Simulation summary

With DFT-PBEsol, we obtain for Hf2In (space group P21/m, monoclinic) (remark: doubtful: it relaxed to a cell whose proportions differ from the given one's by over 8%) a cell volume per atom of 21.1 Å3/atom.

With DFT-r2SCAN, we obtain for CsSrBiBr6 (11-20) (space group P312, trigonal) (thickness t = 15.3 Å) a surface energy of 0.16 J/m2.

Calculations on the (100) surface of BeAg2SnS4 (space group I-42m) (13.1 Å film) with mBEEF yield an electron affinity χ of 4.64 eV.

With PET-OMat-S (machine-learned potential), we obtain for Ti3AgTe6 (space group R-3, rhombohedral) (remark: doubtful: it relaxed to a cell whose proportions differ from the given one's by over 8%) a cell volume per atom of 27.9 Å3/atom.